Calculated properties

orthorhombic CaCrOSe [Pmn2_1, #31] (at the lattice parameters of CaCrOS) was studied in r2SCAN, where its theoretical E_gap equals 0.00 eV. tetragonal HfZrAg2Cu2Al2 [P-4m2, #115] was studied in HSE12s, where its theoretical E_gap equals 0.00 eV.